{"compound": "ScNb", "space_group": "#187", "system": "(11-20) face, 9.2 Å thick film", "method": "MACE-MPA-0 (machine-learned potential)", "surface energy [J/m2]": 1.28}